Calculated properties

At the r2SCAN meta-GGA level, Fe4MnNb3Sb4 (P-43m) shows an enthalpy of formation of -0.16 eV atom⁻¹.
According to r2SCAN meta-GGA, Mg6NbO8 (Cmmm) has an enthalpy of formation of -2.85 eV atom⁻¹.
According to HSE06 hybrid DFT, MoBO3 (R-3c) has a magnetic moment per atom of 0.00 Bohr magnetons per atom.
According to HSE06 hybrid DFT, CaDy16HfSe8S19 (Cm) (remark: 4f levels left out) has a calculated VBM–CBM gap of 0.96 eV.
At the DFT (PBEsol) level, Al5CuTi2 (P4/mmm) shows a calculated VBM–CBM gap of 0.00 eV.
At the r2SCAN meta-GGA level, CaSb2O4(100) surface (C2/m) shows an ionization potential of 5.26 eV.
At the HSE06, of the electrons alone, at long wavelengths level, AlAcN2 (P21/c) shows a birefringence magnitude of 0.039 and an optical refractive index of 2.396.
According to HSE06+D3, As2S3 (Pna21) (window: 150 450) (remark: relaxed again to a c axis 8% shorter than its try's) has a position of the strongest Raman peak between 150 and 450 cm⁻¹ (HSE06) of 374 cm-1, a HSE06 Raman efficiency of the most intense line between 150 and 450 cm⁻¹ of 1843.3 10⁻⁹ per cm and steradian, a total Raman scattering efficiency in the 150–450 cm⁻¹ range (HSE06, LO modes excluded) of 8371.5 10⁻⁹ per cm and steradian, an integrated intensity of the strongest Raman peak between 150 and 450 cm⁻¹ relative to the whole spectrum (HSE06) of 20 % and a frequency of the highest optical mode at Γ calculated with the HSE06 hybrid functional, neglecting LO–TO splitting of 408 cm-1.